We ran harmonic transition-state theory on RPBE//rev-vdW-DF2 on the reaction Ru(PhEt)(chd)* + O* → Ru(cyclo[C(CHCH3)CHCHCHCHCH])(chd)* + OH* on Ru(0001) precovered with 5.0 O per nm² (1.59 nm² cell, PhEt: ethylbenzene, chd: 1,3-cyclohexadiene) (remark: may be too fast, as any rise to the separated fragments isn't counted) and found that its log10 of the forward rate constant in s⁻¹ (200 °C, per site at unit coverages) is -0.4, its log10 of the forward rate constant in s⁻¹ (300 °C, per site at unit coverages) is 2.1 and its log10 of the forward rate constant in s⁻¹ (400 °C, per site at unit coverages) is 3.9.